Calculations on a film, in (10-10) orientation, of Mg₃RhCu₂In₃ (thickness: approx. 13 Å, indexing: ordered cell, substitution: Ga for outermost In) with DFT-PBEsol yield an E_vac − EF of 3.9 eV.
With DFT-r2SCAN, we obtain for neutral V(Ir) in CoIrSi₄ [#123] (supercell of 24 atoms) an average outward displacement of the defect's nearest neighbors of -0.050 Å and a largest displacement of a host atom of 0.051 Å.
Calculations on Ni(Co) in CoPt₉Pd₂ [#123] (site fraction 1/4) with DFT-r2SCAN (remark: not the ground state) yield a N(E) within ~0.4 eV of EF of 1.228 states/eV per atom, a DOS spin polarization near EF of -12.09 % and a largest on-site spin moment of 2.330 μ_B.
With HISS, we obtain for the K₂CuNbSe₄ (1 0 0) surface [#70] (thickness t = 7.1 Å) an E_vac − E_CBM of 3.7 eV.